DFT results

## surface reaction NH3(ads) + O(ads) → NH2(ads) + OH(ads) on Si-terminated hexagonal MoSi2(10-11)
r2SCAN+rVV10//rev-vdW-DF2 results
remark: not checked against measurements
reaction energy (each species adsorbed separately): -0.55 eV

## decomposition of adsorbed SiI3OCH(CH2N(CH3)2)(CH3) to adsorbed SiI2OCH(CH2N(CH3)2)(CH3) and an adsorbed iodine atom on the silicon-terminated (111) surface of NiSi2
rev-vdW-DF2 results
remark: this method missed its lab check
activation barrier from the adsorbed reactant: 0.23 eV
energy of the transition state relative to the gas-phase reactant: -1.14 eV